{"formula": "Rb3Cr(O2)4", "sg": "I-42m, No. 121", "xc": "r2SCAN shifted to the HSE06 gap", "refractive index for 589 nm light polarised normal to the c axis": 1.79, "refractive index at 589 nm for light polarized along c": 1.81}
{"formula": "C9H4Cl3IO", "sg": "P-1, No. 2", "xc": "r2SCAN+rVV10 shifted to the HSE06 gap", "principal refractive index at 589 nm (26° from a)": 1.72, "refractive index at 589 nm in a direction 22° from the b axis": 1.91, "n at 589 nm along the indicatrix axis 24° from the crystallographic c axis": 2.06}
{"formula": "K2Cd2Te2Se", "sg": "C2/m", "xc": "r2SCAN+rVV10 shifted to the HSE06 gap", "n at 589 nm along the indicatrix axis 15° from the crystallographic c axis": 2.53, "b-axis refractive index at 589 nm": 2.71, "principal refractive index at 589 nm (17° from a)": 2.71}
{"formula": "Na2UW2O10", "sg": "P-1, No. 2", "xc": "r2SCAN shifted to the HSE06 gap", "principal refractive index at 589 nm (42° from a)": 1.96, "refractive index at 589 nm in a direction 28° from the b axis": 2.06, "n at 589 nm along the indicatrix axis 42° from the crystallographic c axis": 2.07}
{"formula": "TlPbGaF6", "sg": "P312, No. 149", "xc": "r2SCAN shifted to the HSE06 gap", "refractive index for 589 nm light polarised normal to the c axis": 1.66, "refractive index at 589 nm for light polarized along c": 1.63}
{"formula": "TlNi3O6", "sg": "C2/m, No. 12", "xc": "r2SCAN+U shifted to the HSE06 gap", "refractive index at 589 nm nearly normal to the ab plane": 3.12, "b-axis refractive index at 589 nm": 3.79, "principal refractive index at 589 nm (6° from a)": 3.86}
{"formula": "Na2Ir(OH)6", "sg": "P-1, No. 2", "xc": "r2SCAN+rVV10 shifted to the HSE06 gap", "n at 589 nm along the indicatrix axis 38° from the crystallographic c axis": 1.78, "refractive index at 589 nm in a direction 17° from the b axis": 1.87, "principal refractive index at 589 nm (46° from a)": 1.92}
{"formula": "Rb3PaTe4", "sg": "Cmmm", "xc": "r2SCAN+rVV10 shifted to the HSE06 gap", "refractive index along the a axis at 589 nm": 2.44, "b-axis refractive index at 589 nm": 2.95, "refractive index at 589 nm for light polarized along c": 3.13}
{"formula": "Li4Pt3O8", "sg": "R-3m, No. 166", "xc": "r2SCAN shifted to the HSE06 gap", "refractive index for 589 nm light polarised normal to the c axis": 2.36, "refractive index at 589 nm for light polarized along c": 2.13}
{"formula": "Co(AsF3)2(AsF6)2", "sg": "P2_1/c, No. 14", "xc": "r2SCAN+U+rVV10 shifted to the HSE06 gap", "n at 589 nm along the indicatrix axis 32° from the crystallographic c axis": 1.51, "b-axis refractive index at 589 nm": 1.51, "principal refractive index at 589 nm (11° from a)": 1.52}
{"formula": "RbSrInBr6", "sg": "P-31c", "xc": "r2SCAN+rVV10 shifted to the HSE06 gap", "refractive index for 589 nm light polarised normal to the c axis": 1.79, "refractive index at 589 nm for light polarized along c": 1.77}
{"formula": "Cs3RbMg2Pb2", "sg": "Pm, No. 6", "xc": "r2SCAN shifted to the HSE06 gap with spin–orbit coupling", "principal refractive index at 589 nm (52° from a)": 2.73, "b-axis refractive index at 589 nm": 2.94, "n at 589 nm along the indicatrix axis 36° from the crystallographic c axis": 2.34}
{"formula": "La4SiO8", "sg": "Pnma, No. 62", "xc": "r2SCAN shifted to the HSE06 gap", "refractive index along the a axis at 589 nm": 1.95, "b-axis refractive index at 589 nm": 1.93, "refractive index at 589 nm for light polarized along c": 1.96}
{"formula": "MgCr2O6", "sg": "Amm2", "xc": "r2SCAN+U shifted to the HSE06 gap", "refractive index along the a axis at 589 nm": 2.07, "b-axis refractive index at 589 nm": 1.83, "refractive index at 589 nm for light polarized along c": 2.11}
{"formula": "C11H12O5N2", "sg": "P1, No. 1", "xc": "r2SCAN+rVV10 shifted to the HSE06 gap", "refractive index at 589 nm in a direction 39° from the b axis": 1.60, "principal refractive index at 589 nm (31° from a)": 1.82, "n at 589 nm along the indicatrix axis 24° from the crystallographic c axis": 1.87}
{"formula": "Ce2SiO4Se", "sg": "Pbcm, No. 57", "xc": "r2SCAN+U shifted to the HSE06 gap", "refractive index along the a axis at 589 nm": 2.16, "b-axis refractive index at 589 nm": 2.11, "refractive index at 589 nm for light polarized along c": 2.12}
{"formula": "Tl2CaBr4", "sg": "Pbam", "xc": "r2SCAN+rVV10 shifted to the HSE06 gap", "refractive index along the a axis at 589 nm": 2.14, "b-axis refractive index at 589 nm": 2.04, "refractive index at 589 nm for light polarized along c": 2.09}
{"formula": "KMgAlBr6", "sg": "P-31c, No. 163", "xc": "r2SCAN+rVV10 shifted to the HSE06 gap", "refractive index for 589 nm light polarised normal to the c axis": 1.82, "refractive index at 589 nm for light polarized along c": 1.80}
{"formula": "RaSr2Bi2", "sg": "P-3m1, No. 164", "xc": "r2SCAN shifted to the HSE06 gap with spin–orbit coupling", "refractive index for 589 nm light polarised normal to the c axis": 3.26, "refractive index at 589 nm for light polarized along c": 3.72}
{"formula": "Cs2HgI2F2", "sg": "I4/mmm", "xc": "r2SCAN shifted to the HSE06 gap with spin–orbit coupling", "refractive index for 589 nm light polarised normal to the c axis": 1.84, "refractive index at 589 nm for light polarized along c": 2.17}
{"formula": "Sr2TeO5", "sg": "Cmcm, No. 63", "xc": "r2SCAN shifted to the HSE06 gap", "refractive index along the a axis at 589 nm": 1.79, "b-axis refractive index at 589 nm": 1.78, "refractive index at 589 nm for light polarized along c": 1.78}
{"formula": "Ca2ZnP2", "sg": "Cmc2_1, No. 36", "xc": "r2SCAN shifted to the HSE06 gap", "refractive index along the a axis at 589 nm": 3.29, "b-axis refractive index at 589 nm": 3.36, "refractive index at 589 nm for light polarized along c": 3.35}
{"formula": "K2UTiTe4", "sg": "P2/m, No. 10", "xc": "r2SCAN+rVV10 shifted to the HSE06 gap", "b-axis refractive index at 589 nm": 1.98, "refractive index along the a axis at 589 nm": 1.95, "refractive index at 589 nm normal to the ab plane": 2.52}
{"formula": "NaAg2ScBr6", "sg": "R3, No. 146", "xc": "r2SCAN+rVV10 shifted to the HSE06 gap", "refractive index for 589 nm light polarised normal to the c axis": 2.05, "refractive index at 589 nm for light polarized along c": 2.04}
{"formula": "Na2CoF4", "sg": "Pbam, No. 55", "xc": "r2SCAN+U shifted to the HSE06 gap", "refractive index along the a axis at 589 nm": 1.42, "b-axis refractive index at 589 nm": 1.43, "refractive index at 589 nm for light polarized along c": 1.44}
{"formula": "Fe4(PO4)3", "sg": "C2/c, No. 15", "xc": "r2SCAN+U shifted to the HSE06 gap", "b-axis refractive index at 589 nm": 1.66, "n at 589 nm along the indicatrix axis 24° from the crystallographic c axis": 1.67, "principal refractive index at 589 nm (49° from a)": 1.78}
{"formula": "FrYSe2", "sg": "R-3m", "xc": "r2SCAN+rVV10 shifted to the HSE06 gap", "refractive index for 589 nm light polarised normal to the c axis": 2.48, "refractive index at 589 nm for light polarized along c": 2.43}
{"formula": "Fr2AgAs", "sg": "Cmcm, No. 63", "xc": "r2SCAN+rVV10 shifted to the HSE06 gap", "refractive index along the a axis at 589 nm": 3.02, "b-axis refractive index at 589 nm": 3.50, "refractive index at 589 nm for light polarized along c": 3.81}
{"formula": "Ag2O(SeO4)", "sg": "Pnnm, No. 58", "xc": "r2SCAN shifted to the HSE06 gap", "refractive index along the a axis at 589 nm": 0.09, "b-axis refractive index at 589 nm": 1.40, "refractive index at 589 nm for light polarized along c": 3.79}
{"formula": "FrGeF5", "sg": "Imma, No. 74", "xc": "r2SCAN shifted to the HSE06 gap with spin–orbit coupling", "refractive index along the a axis at 589 nm": 1.46, "b-axis refractive index at 589 nm": 1.45, "refractive index at 589 nm for light polarized along c": 1.45}
{"formula": "RbAcSe2", "sg": "R-3m, No. 166", "xc": "r2SCAN+rVV10 shifted to the HSE06 gap", "refractive index for 589 nm light polarised normal to the c axis": 2.30, "refractive index at 589 nm for light polarized along c": 2.18}
{"formula": "C8H14F2O5", "sg": "P-1, No. 2", "xc": "r2SCAN+rVV10 shifted to the HSE06 gap", "principal refractive index at 589 nm (34° from a)": 1.53, "refractive index at 589 nm in a direction 40° from the b axis": 1.54, "n at 589 nm along the indicatrix axis 44° from the crystallographic c axis": 1.55}